Crystal	Space group	Case	Functional	Remark	Result
ordered inverse spinel Zn$_{2}$SnO$_{4}$	P4$_{1}$22	Ba$_{Zn}$, substitutional on Wyckoff site 4c, surrounded by 4 oxygen atoms at a mean 1.99 Å, atoms taken from and returned to the pure elements	HSE06	not checked against measurements	ΔH$_{f}$ (E$_{F}$ = E$_{VBM}$ + E$_{g}$/2) -1.17 eV; favored charge state for the Fermi level at the gap center 0.00 e; E$_{f}$(q = +2, E$_{F}$ = E$_{VBM}$) -1.45 eV; E$_{f}$(q = +1, E$_{F}$ = E$_{VBM}$) -1.36 eV; E$_{f}$(q = 0, E$_{F}$ = E$_{VBM}$) -1.17 eV
amorphous Ga-Zn oxide (Ga:Zn = 5:1)	-	Ga atom (bonded to 4 O; 3.01 Å from the defect) at an O vacancy (charge 0; the missing O was bonded to 2 Ga and 1 Zn; nearest metals Ga at 1.6 Å, Ga at 1.7 Å, Zn at 2.6 Å, Ga at 3.0 Å and Ga at 3.3 Å)	LAK on r2SCAN geometries	such values missed their lab check; a learned potential made the glass	C_Q(⁷¹Ga) 13.1 MHz
amorphous oxide with a metal composition of In:Ga:Zn = 3:1:1	-	In atom (bonded to 6 O; 3.19 Å from the defect) at interstitial H (charge -1; as a hydroxyl; nearest metals Zn at 2.5 Å, Ga at 2.7 Å, In at 2.7 Å, Zn at 2.7 Å and In at 2.9 Å)	r²SCAN	such values missed their lab check, which had only other elements; a learned potential made the glass; it may ionize in a larger cell; metals trap two of the electrons, and in HSE06 such forms are almost never as stable as charge +1	nuclear quadrupole interaction constant C_Q(¹¹⁵In) -253 MHz; quadrupolar asymmetry 0.27
AlN(10$\bar{1}$0)-supported Mg_2 cluster (bare support)	-	most stable structure located, not reacted with the substrate	PBEsol	the same calculation in r2SCAN+rVV10 missed its lab check; the program warned about an electronic state	energy gain per atom on clustering of isolated adatoms (positive if clustering is favorable) 0.00 eV; E$_{detach}$ (one atom to an isolated adatom) 0.00 eV; E/atom above the bulk metal 0.28 eV; energy released per atom on forming the adsorbed cluster from free gas-phase atoms (positive if exothermic) 1.44 eV
GaSb (F-43m) with 6.25% of the Sb atoms replaced by S (1.1×10²¹ cm⁻³)	-	neutral dopant repeated periodically, cell clamped at the dopant-free r2SCAN+rVV10 lattice, SO coupling ignored	LAK on r2SCAN geometries	not checked against measurements	Fermi level relative to the conduction band minimum in the rigid-band model of the undoped host with the same number of electrons 0.571 eV; density of states at E$_{F}$ with the host bands unperturbed and E$_{F}$ shifted to give the same electron concentration 6.7e+21 per eV per cm³
the reaction MoCp(CO)2(NO)* → MoCp(CO)2* + NO* on Mo(110) precovered with 9.1 CO per nm²	-	1.75 nm² cell	rev-vdW-DF2	the barrier may be too high, as the path starts above the reactants' lowest state; the saddle has no imaginary mode on a rigid slab; a lower path, on which other bonds change too, may exist	transition-state Mo–O bond length for the bond being broken 2.70 Å; Q$_{ads}$^TS (Bader, net) -2.36 e; ZPE(TS) − ZPE(reactant state) -0.07 eV
freestanding (100)-oriented HfO$_{2}$ thin film 6 cation layers thick, cut from the ferroelectric orthorhombic Pca2_1 phase	-	polar c axis, 1×2 cell, bare, Zr-doped with 1 Zr replacing Hf per 51 Å² cell, dopants in the second cation layer	one-shot HSE06 on r2SCAN+rVV10 orbitals and geometries	not checked against measurements	solution energy (taking up monoclinic ZrO2 and giving off monoclinic HfO2) -0.032 eV per Zr
the reactant complex of the gas-phase abstraction Cu(dmap)2 + OH → Cu(CH3N(CH3)CHCH(CH3)O)(dmap) + H2O	-	singlet; dmap: 1-dimethylamino-2-propoxide	r2SCAN-D4//ωB97X-D3(BJ)	not checked against measurements	enthalpy relative to the separated reactants at 298 K -130.5 kJ mol⁻¹
m-HfO$_{2}$	-	Sr$_{Hf}$–C$_{O}$ center, minimum-energy configuration at every charge state	r²SCAN	the pair may not be bound; the supercell may bias an open shell's anisotropy; not checked against measurements	strain derivative of the defect formation energy, dE_f/dε, for biaxial tension in the (001) plane, q = -3, E$_{F}$ at the VBM -455 meV/%; dE^f/dε under [100] uniaxial tension, charge state -3, E$_{F}$ = E$_{V}$ -231 meV/%
cubic CoAl	Pm$\bar{3}$m	bromine interstitial migration	RPBE on rescaled r2SCAN geometries	not checked against measurements; run without spin, though r2SCAN would give the crystal moments; the small cell strains the interstitial, raising its energy; the small cell strains the saddle, raising its energy	migration energy for three-dimensional diffusion excluding zero-point energy 0.43 eV; energy barrier to diffusion in 3D with zero-point vibrational energy from r2SCAN 0.42 eV
zinc-blende GaAs	F$\bar{4}$3m	B$_{Ga}$–As$_{Ga}$ center, minimum-energy configuration at every charge state	r²SCAN	-	lowest of the three principal elastic dipole components, charge +1, Fermi level pinned to the VBM (positive = lattice dilation) -8.2 eV; middle eigenvalue of the elastic dipole tensor, charge state +1, E$_{F}$ at the valence band maximum (positive for lattice expansion) -6.9 eV; highest principal component of the elastic dipole tensor, P$_{max}$ (charge state +1, Fermi level at the valence band maximum, positive for expansion of the host) -2.1 eV
β-Si$_{3}$N$_{4}$(0001) with mixed NH$_{2}$ (6.0 per nm²) and NH (6.0 per nm²) termination	-	reaction N-Zr(NEtMe)3* + NH3 → N-Zr(NH2)(NEtMe)2* + HNEtMe (co-reactant's ligand exchange; following N-H* + Zr(NEtMe)4 → N-Zr(NEtMe)3* + HNEtMe; the grafted Zr is bonded to one NH and one NH2 of the surface), surface cell area 1.50 nm²	RPBE//r2SCAN+rVV10	not checked against measurements	E$_{ads}$ of the unreacted molecule (negative = bound) -0.34 eV; energy of reaction between isolated reactants and isolated products -0.78 eV; energy change from the separated reactants to the separated products, at the energetically preferred site found -0.65 eV; E$_{rxn}$ with the gaseous product still adsorbed, relative to the separated reactants 0.23 eV; product desorption energy -1.02 eV
V_O–2H complex near the interface of SiO$_{2}$ on the polar GaN faces	-	interface 2 between GaN (N face, (000$\bar{1}$)) and amorphous SiO$_{2}$, 1.4 Å into the SiO$_{2}$	r²SCAN	one site in one model; not checked against measurements	binding energy (positive if bound) relative to 2 separate atoms of interstitial H 3.9 Å into the amorphous SiO2 (Fermi level at the CBM of GaN) 0.32 eV
reaction Ru(EtCp)(dmpd)* + O* → Ru(EtCp)* + CH3C(CH2)CHC(CH3)CH2O* on Ru(0001) precovered with 5.0 O per nm²	-	1.59 nm² cell, dmpd: 2,4-dimethylpentadienyl	harmonic transition-state theory on optB88-vdW//rev-vdW-DF2	the same calculation in rev-vdW-DF2 missed its lab check on clean surfaces' barriers; the path may rise further; only an estimate, as no saddle converged; may be too fast, as any rise to the separated fragments isn't counted	log10 k$_{fwd}$ (s⁻¹ per site, unit coverages) at 200 °C -15.8; log10 k$_{fwd}$ (s⁻¹ per site, unit coverages) at 300 °C -10.8; log10 k$_{fwd}$ (s⁻¹ per site, unit coverages) at 400 °C -7.2
p(2×2) buckled-dimer reconstruction of clean Ge(100)	-	band of the Ge-Cl stretch of Cl bonded to Ge (2 modes per cell) at the reacting site after the step MoO2Cl* → MoO2* + Cl* (earlier: MoO2Cl2 dissociates at its bond to Cl), 1.3 nm² supercell	PBEsol	the product may have lower forms	mean harmonic wavenumber weighted by IR intensity 382 cm-1
polar orthorhombic HfO$_{2}$ (space group Pca2_1) with 6.25% of the cations replaced by Sr and 12.5% by Nb	-	zero stress, one Hf$_{26}$Nb$_{4}$Sr$_{2}$O$_{64}$ special quasirandom structure (SQS)	PBEsol	not checked against measurements	K$_{VRH}$ 197 GPa; polycrystalline shear modulus in the Hill approximation 96 GPa